Simulation summary

Q: What does DFT (LDA) give for HfZr2TiSe8 [C2/m] (remark: doubtful: it includes the strain energy of another functional's geometry)?
A: The formation energy from the elements is -1.31 eV atom⁻¹.

Q: What does PET-MAD-S 1.6 (machine-learned potential) give for BaAu2SiS3Se [P1, #1]?
A: The formation energy from the elements is -0.99 eV atom⁻¹.

Task: estimate the TM result for Mg4PdBi [C2/c] (remark: doubtful: it includes the strain energy of another functional's geometry).
Answer: formation energy from the elements -0.28 eV atom⁻¹

Q: What does vdW-DF3-opt2 give for Ti7Rh [Immm, #71] (remark: doubtful: it includes the strain energy of another functional's geometry)?
A: The formation energy from the elements is -0.21 eV atom⁻¹.

Q: What does PET-OMat-S (machine-learned potential) give for Mn2PtPd [Pmmm, #47] (remark: not the ground state)?
A: The formation energy from the elements is -0.30 eV atom⁻¹.

Q: What does DFT (LDA) give for ordered Ta0.25Nb0.75S2 [R-3m, #166] (remark: doubtful: it includes the strain energy of another functional's geometry)?
A: The formation energy from the elements is -1.26 eV atom⁻¹.

Task: estimate the DFT-r2SCAN result for In6Bi2SbSe3 [C2/m].
Answer: formation energy from the elements -0.30 eV atom⁻¹

Q: What does DFT-r2SCAN give for DyAu2In [Fm-3m, #225] (remark: doubtful: it includes the strain energy of another functional's geometry)?
A: The formation energy from the elements is -0.65 eV atom⁻¹.

Task: estimate the DFT-PBEsol result for Pd6Ag7Hg [C2, #5].
Answer: formation energy from the elements -0.06 eV atom⁻¹

Q: What does DFT-r2SCAN give for CaSnZn2O4 [Pmm2, #25]?
A: The formation energy from the elements is -1.83 eV atom⁻¹.

Task: estimate the PET-OMat-S (machine-learned potential) result for Zr2GaC [R3m, #160].
Answer: formation energy from the elements -0.76 eV atom⁻¹

Task: estimate the SevenNet-0 (machine-learned potential) result for Rh2AgZn3 [P4/mmm, #123].
Answer: formation energy from the elements -0.31 eV atom⁻¹

Q: What does LDA+SOC give for ordered Ti3Te0.5Se0.5 [Pm-3, #200] (remark: doubtful: it includes the strain energy of another functional's geometry)?
A: The formation energy from the elements is -0.44 eV atom⁻¹.

Q: What does DFT-PBEsol give for ordered FeAsTe0.5Se0.5 [P-1, #2]?
A: The formation energy from the elements is -0.38 eV atom⁻¹.

Task: estimate the DFT (LDA) result for FePbO3 [R-3, #148] (remark: doubtful).
Answer: formation energy from the elements -1.50 eV atom⁻¹

Q: What does DFT-HSE06 give for SrAg2InGa [Imm2, #44] (remark: doubtful: it includes the strain energy of another functional's geometry)?
A: The formation energy from the elements is -0.31 eV atom⁻¹.

Q: What does PET-OMAD-S (machine-learned potential) give for Hf2NbWC3 [P-1, #2]?
A: The formation energy from the elements is -0.72 eV atom⁻¹.

Q: What does SG4 give for W3S4TeSe [Imm2, #44] (remark: doubtful: it includes the strain energy of another functional's geometry)?
A: The formation energy from the elements is -0.66 eV atom⁻¹.

Q: What does DFT-r2SCAN give for BiInO3 [Pnma, #62]?
A: The formation energy from the elements is -1.56 eV atom⁻¹.

Task: estimate the DFT-r2SCAN result for ScHfP2 [R-3m, #166].
Answer: formation energy from the elements -1.59 eV atom⁻¹

Q: What does DFT (LDA) give for In3Al2PAs4 [Imm2] (remark: doubtful: it includes the strain energy of another functional's geometry)?
A: The formation energy from the elements is -0.32 eV atom⁻¹.

Q: What does AM05 give for Al3PAsSb [C222, #21] (remark: doubtful: it includes the strain energy of another functional's geometry)?
A: The formation energy from the elements is -0.29 eV atom⁻¹.

Task: estimate the r2SCAN+D3(BJ)-ATM result for HfV2P [Cmcm] (remark: doubtful: it includes the strain energy of another functional's geometry).
Answer: formation energy from the elements -0.89 eV atom⁻¹

Task: estimate the PBEsol+D3(BJ) result for Al5GaS6 [Cm, #8] (remark: doubtful: it includes the strain energy of another functional's geometry).
Answer: formation energy from the elements -0.85 eV atom⁻¹